DFT results

Within ωB97M-V//ωB97X-D3(BJ), the gas-phase dissociation BF3(NH3)⁺ (in loosely held pieces) → BF3 + NH3⁺ (remark: not checked against measurements) is found to have a dissociation energy at 0 K of 0.31 eV.
Within r2SCAN+rVV10, antipolar orthorhombic HfO2 (Pbca) with 12.5 cat.% Gd, 6.25 cat.% Ti and charge-compensating oxygen vacancies (3.12% of O sites) (unstressed, disorder represented by a single Hf26Gd4Ti2O62 quasirandom cell) is found to have an effective CN of Gd of 7.0, a mean Gd bond length of 2.341 Å, an effective CN of Hf of 6.6, a mean Hf bond length of 2.123 Å, an effective CN of Ti of 5.0 and a mean Ti bond length of 1.947 Å.
wurtzite GaN in which Be replaces 2.08% of the cations and O replaces 2.08% of the anions (fully relaxed, one Ga47BeN47O SQS, uniform switching through the layered hexagonal (P6_3/mmc) structure) was studied in r2SCAN+rVV10 (remark: this method missed its lab check; real films switch at far lower fields), where its Ec,int from the path's maximum slope, forward direction equals 39.0 MV/cm and its theoretical intrinsic coercivity from the steepest slope of the polarization-reversal path, backward equals 39.2 MV/cm.
Within r2SCAN+rVV10, a bilayer of WSSe (S-W-Se from the bottom) in AbA AcA stacking (stacking sequence read from the bottom up, capital letters denote anions) (remark: not checked against measurements) is found to have a total energy relative to the AbA BaB configuration of 69.50 meV per unit cell, an interlayer distance between facing atomic planes of 3.766 Å and an electrostatic potential jump from the vacuum below to the vacuum above of 1393.0 mV.
Within harmonic transition-state theory on optB88-vdW//rev-vdW-DF2, the reaction CHNH2* → CNH2* + H* on Si-terminated ZrSi2(021) (axes c < a < b) (remark: the same calculation in rev-vdW-DF2 missed its lab check on barriers) is found to have a log10 kf(200 °C) in s⁻¹ of 3.7, a log10 kf(300 °C) in s⁻¹ of 5.4, a log10 kf(400 °C) in s⁻¹ of 6.5 and a common logarithm of the rate constant of the back reaction in s⁻¹ per site, at 300 °C and unit coverages of 6.8.
Within DFT-r2SCAN, an O atom (bonded to 2 Ga and 2 Zn; 3.48 Å from the defect) at interstitial H (charge -1; as a hydroxyl; nearest metals Zn at 2.5 Å, Ga at 2.9 Å, In at 2.9 Å, Ga at 2.9 Å and In at 3.0 Å) in amorphous InGaZnO_x (In/Ga/Zn molar ratio 3/1/2) (remark: such values missed their lab check; a learned potential made the glass; it may ionize in a larger cell; metals trap two of the electrons, and in HSE06 such forms are almost never as stable as charge +1; the sign means little, as η is near 1) is found to have a ¹⁷O quadrupole coupling C_Q (eQV_zz/h) of -2.73 MHz and an EFG asymmetry parameter η of 0.97.
SiH2OCH(CH2N(CH3)2)(CH3) on NiSi(111) with mixed Ni–Si termination was studied in rev-vdW-DF2 (remark: this method missed its lab check), where its E_f vs. CH4(g), NH3(g), H2O(g), SiH4(g) and H2(g) equals 2.16 eV.
The Cu_i defect in alpha-quartz SiO2 in P3221, No. 154 was studied in DFT-HSE06, where its nearest-neighbour Cu–O distance, charge state +2 equals 1.89 Å, its nearest-neighbour Cu–O distance, charge state +1 equals 1.91 Å and its nearest-neighbour Cu–O distance, charge state -1 equals 2.11 Å.
Within rev-vdW-DF2, Al(EtCp)I2 adsorbed on Al/Co-terminated CoAl(110) (remark: this method missed its lab check; a bond is so stretched that an adsorbate may be little more than its pieces; some starts fell apart, so it may be short-lived) is found to have an energy of adsorption (negative = exothermic) of -4.11 eV and an E_f (vs. Al(s), CH4(g), HI(g), H2(g)) of 0.83 eV.
MoO2Br2 adsorbed on a full inhibitor layer of (dimethylamino)trimethylsilane (bound by SiMe3(NMe2) + H* → SiC3H9* + C2H7N; 2.7 per nm²), less one molecule per cell, on amorphous Al2O3 with 7.2×10¹⁴ OH/cm² (surface cell area 1.11 nm²) was studied in HSE06-D3(BJ)//r2SCAN+rVV10 (remark: not checked against measurements; one patch of a glass that a learned potential made; the slab has a lower form), where its energy change on adsorption of the intact molecule (negative if bound) equals -1.61 eV.
An O vacancy (charge +1; the missing O was bonded to 3 In and 1 Ga; nearest metals In at 1.6 Å, Ga at 2.0 Å, In at 2.5 Å, In at 2.7 Å and Zn at 3.3 Å) in amorphous In-Ga-Zn oxide (In:Ga:Zn = 3:2:1) was studied in DFT-r2SCAN (remark: not checked against measurements; a learned potential made the glass; it may ionize in a larger cell; this form is never the stable one in HSE06), where its square root of the second central moment of the full EPR spectrum due to In, Ga and H hyperfine interactions equals 298.1 mT, its standard deviation σ of the entire In, Ga and H hyperfine pattern in ESR after removing the nucleus with the largest contribution equals 88.9 mT and its normalized participation ratio of the spin density (~170-atom cell) equals 0.167.
Within r2SCAN-D4//ωB97X-D3(BJ), the gas-phase dissociative electron attachment e⁻ + Mg(OH)2 → Mg(OH)⁻ + OH (remark: not checked against measurements) is found to have a thermochemical threshold at 0 K of 3.46 eV.
Within vdW-DF2, tricarbonyl(1,3-cyclohexadiene)ruthenium adsorbed on Co(0001), with a full layer of H in fcc hollows (molecular adsorbate, areal density 1.19 nm⁻²) (remark: not checked against measurements) is found to have an adsorption energy, defined as E(adsorbate/surface) − E(surface) − E(free adsorbate) of -0.54 eV.
gaseous BrNO (name: nitrosyl bromide) was studied in B2GP-PLYP-D3(BJ)//ωB97X-D3(BJ) (remark: not checked against measurements), where its first vertical ionization energy equals 10.56 eV, its adiabatic IP equals 9.87 eV, its E(neutral) − E(anion) with both at the neutral equilibrium geometry equals 1.36 eV and its EA_ad (anion is a loosely bound fragment complex) equals 2.33 eV.
The Mn_Rh defect in cubic Rh in Fm-3m, No. 225 was studied in DFT-r2SCAN, where its relaxation volume in a 216-site supercell equals 0.0 Å³, its d_min(defect–Rh) equals 2.69 Å, its Bader charge of the Mn defect atom equals 0.90 e and its local magnetic moment of the Mn defect atom, positive when parallel to the cell's total moment equals 3.63 μ_B.
Within LAK on r2SCAN geometries, a Ga atom (bonded to 5 O; 3.61 Å from the defect) at an O vacancy holding one H (charge +1; as H on metal; the missing O was bonded to 3 In; nearest metals In at 2.1 Å, In at 2.1 Å, In at 2.1 Å, Ga at 3.5 Å and In at 3.8 Å) in amorphous InGaZnO_x (In/Ga/Zn molar ratio 3/1/1) (remark: such values missed their lab check; a learned potential made the glass) is found to have a ⁷¹Ga quadrupolar coupling constant C_Q of -13.9 MHz.
Within r2SCAN+rVV10//rev-vdW-DF2, the (110) orthorhombic ScSi surface in Cmcm, No. 63 (outer planes as cut: Si/Si/Sc/Sc at depths of 0.0/0.6/1.6/2.7 Å, axes: 4.0 × 9.9 × 3.7 Å) (remark: not checked against measurements) is found to have a work function Φ of 5.04 eV.
*CH3C(CH)OH → *CH2C(CH)OH + *H over Ru(10-11) was studied in RPBE//rev-vdW-DF2 (remark: not checked against measurements), where its ΔEr (each adsorbed species calculated separately) equals -0.25 eV.
the splitting of a free IrF3(NH2) molecule into neutral IrF2(NH2) and F fragments was studied in B2GP-PLYP-D3(BJ)//ωB97X-D3(BJ) (remark: not checked against measurements), where its ΔE_diss(0 K) equals 3.43 eV.
B on In's site in bixbyite In2O3 in Ia-3 (on the 24d site with 6 O neighbours at a mean 2.19 Å) was studied in DD-RSH-CAM, where its lowest charge state that is stable equals 0.00 e.
Within RPBE, rhombohedral LiNbO3 in R3c, No. 161 (LiNbO3 structure, (10-10) biaxial tension, equal in-plane strains, zero out-of-plane normal stress) is found to have an average in-plane true stress at 5.5% biaxial strain of 5.00 GPa and an average in-plane true stress at 6% biaxial strain of 4.84 GPa.
Within r2SCAN+rVV10, the reaction BCl3 → BCl2* + Cl* (dissociative adsorption) on bare surface of amorphous InGaZnO4 (cell area 1.16 nm²) (remark: one patch of a glass that a learned potential made) is found to have a product bond length r(B–O) for the newly formed bond of 1.32 Å and a product bond length r(Cl–Zn) for the newly formed bond of 2.29 Å.
Within LAK on r2SCAN geometries, heavily chlorine-doped In2O3 (Ia-3) with 4.17% oxygen-site substitution (1.9×10²¹ cm⁻³) (periodically repeated neutral dopants, lattice constants fixed at the undoped r2SCAN values, no SOC) (remark: not checked against measurements) is found to have a Fermi energy measured from the bottom of the conduction band of 1.630 eV.
Within RPBE on rescaled rev-vdW-DF2 geometries, a single F_Mo defect on a site 4.0 Å under the stepped (321) surface of Mo (fluorine relaxes away from the ideal site) (remark: the same calculation in rev-vdW-DF2 missed its lab check on pure metals) is found to have a F_Mo defect formation energy with chemical potentials fixed by gas-phase HF minus ½ H2 for F and the elemental solid for Mo of 4.05 eV.
A Ga atom (bonded to 4 O at 1.82 to 1.91 Å) in glassy Ga2O3 (quenched, defect-free, sample ID 1) was studied in r2SCAN with semicore states (remark: such values missed their lab check; a learned potential made the glass), where its ⁷¹Ga quadrupolar coupling constant C_Q equals 15.0 MHz.
Silicon on a hafnium site at an I2-type (0001) stacking fault in hexagonal Hf in P63/mmc, No. 194 was studied in DFT-r2SCAN (remark: this method missed its lab check), where its Δγ per 1% of sites (dilute random solution estimate) equals -20.7 mJ/m².
Within r2SCAN-D4//ωB97X-D3(BJ), the ionizing collision of an electron with a free FeF molecule yielding Fe + F⁺ + 2e (remark: not checked against measurements; a ground state's spin is unsure) is found to have a thermochemical threshold at 0 K of 22.58 eV.
An O atom (neighbours Ga at 1.80 Å (which has 5 O), Zn at 1.94 Å (4 O), In at 2.08 Å (6 O)) in amorphous InGaZnO_x (In/Ga/Zn molar ratio 2/1/2) (quenched sample no. 2, free of defects, convolved with a 1 eV broadening function, energies calibrated on the observed peak of ZnO) was studied in r2SCAN with half a core hole (remark: not checked against measurements; a learned potential made the glass), where its cross section at the 1st of 3 maxima in the O K-edge NEXAFS spectrum equals 1.09 Mb, its σ_abs at O K-edge peak 2 of 3 equals 1.06 Mb and its O K-edge XANES peak cross-section (peak 3 of 3) equals 0.75 Mb.
Within dielectric-dependent range-separated hybrid r2SCAN, substitutional defect Sc_W in an unsupported 2H-WSe2 sheet one monolayer thick (remark: a further charge may be stable) is found to have a most stable charge state for EF at midgap of -1 e, a highest stable charge state of 1 e and a stable charge state, min. of -2 e.
a neutral Ge atom interacting with a neutral Cs atom in vacuum (lowest state identified, spin-unrestricted SCF) was studied in scalar-relativistic r2SCAN, where its excess of α over β electrons at an interatomic distance of 0.8 Å equals 1, its excess of α over β electrons at an interatomic distance of 0.9 Å equals 1, its excess of α over β electrons at an interatomic distance of 1 Å equals 1, its excess of α over β electrons at an interatomic distance of 1.1 Å equals 1, its excess of α over β electrons at an interatomic distance of 1.2 Å equals 1 and its excess of α over β electrons at an interatomic distance of 1.3 Å equals 1.
An In atom (bonded to 5 O and 1 H; to 5 O without the defect; 2.06 Å from the defect) at an O vacancy holding one H (charge -1; as H on metal; the missing O was bonded to 1 In, 1 Ga and 2 Zn; nearest metals Zn at 2.0 Å, Ga at 2.0 Å, In at 2.1 Å, Zn at 2.3 Å and Zn at 3.4 Å) in amorphous InGaZnO_x (In/Ga/Zn molar ratio 1/1/2) was studied in HSE06 on r2SCAN geometries (remark: such values missed their lab check, which had only other elements; a learned potential made the glass; it may ionize in a larger cell; metals trap two of the electrons, and in HSE06 such forms are almost never as stable as charge +1), where its ¹¹⁵In quadrupole coupling C_Q (eQV_zz/h) equals -223 MHz.
Within r2SCAN+rVV10, a freestanding HfO2 membrane with (010) faces and 6 cation layers, derived from the monoclinic P21/c polymorph (2 O adsorbed as peroxide per 26 Å² cell on each surface) (remark: not checked against measurements) is found to have a (d_1,2 − d_bulk)/d_bulk for cation planes numbered from the surface (mean over both sides of the slab) of -9.4 %, a (d_2,3 − d_bulk)/d_bulk for cation planes numbered from the surface (mean over both sides of the slab) of 1.7 % and a (d_3,4 − d_bulk)/d_bulk for cation planes numbered from the surface (mean over both sides of the slab) of -0.7 %.